formula & system & theory & remark & result \\
\hline
bare Ru(0001) surface & Cl atom (bonded to 3 Ru of the surface) of the adsorbed product of the step MoCl5 → MoCl4* + Cl*, coverage 0.99 per nm² & RPBE ΔSCF on r²SCAN+rVV10 geometries & its lab check passed, but had no case like this; the product may have lower forms & Cl 2p3/2 BE (vs. E_F, one-point calibration to experiment) 198.83 eV \\
bare Co(0001) & reaction HfCp(OMe)3 → Hf(C5H5)(OMe)2* + OMe* (HfCp(OMe)3 = (cyclopentadienyl)trimethoxohafnium), 0.84 nm² cell & r²SCAN+rVV10 & crowded by its periodic images & Bader net atomic charge of the reacting Co at the saddle point 0.19 e; Bader net atomic charge of the reacting Hf at the saddle point 2.21 e; Bader net atomic charge of the reacting O at the saddle point -1.19 e \\